A Si atom (bonded to 4 Cl) of intact adsorbed SiCl4 on bare β-Si₃N₄ (101̄0) surface (surface coverage 0.76 nm⁻²) was studied in PBEsol ΔSCF on r2SCAN+rVV10 geometries (remark: not checked against measurements; at best metastable, as a reacted form is lower; less sure, as electrons probably drifted into a level that the hole pulls down), where its Si 2p3/2 core-level shift with respect to Si bound to 4 Cl atoms in gaseous SiCl₄ equals -0.11 eV.